formula; symmetry; theory; remark; total energy with respect to the P212121 structure [meV/atom]
S2 Te1; P6_3/mmc, No. 194; PET-OMat-S (machine-learned potential); doubtful: it includes the strain energy of another functional's geometry; 144.8